First-principles data

ordered Cd0.25Zn0.75Se [P-4m2] | r2SCAN+rVV10 | mean electron effective mass 0.13 electron masses
CsF6MgSc [Imma] | DFT (r2SCAN) | mean electron effective mass 7.80 electron masses
AgCoO4P [P-1] | r2SCAN+U | mean electron effective mass 0.56 electron masses
Cu2O7Sr4 [P21/c] | DFT (r2SCAN) | mean electron effective mass 3.00 electron masses
Rb3ThF7 [Cm] | DFT (r2SCAN) | mean electron effective mass 0.66 electron masses
BaO6 [C2/c] | DFT (r2SCAN) | mean electron effective mass 4.80 electron masses
FGaS [Pnnm] | r2SCAN+rVV10 | mean electron effective mass 0.36 electron masses
C3H8N10O4 [P-1] | r2SCAN+rVV10 | mean electron effective mass 5.80 electron masses